{"formula": "CaGe₂AsP", "sg": "P2/m, monoclinic", "xc": "SCAN+rVV10", "remark": "doubtful: it includes the strain energy of another functional's geometry", "mixing energy relative to CaGe₂P₂ and CaGe₂As₂ in the R3̄m structure [meV/atom]": 4.715}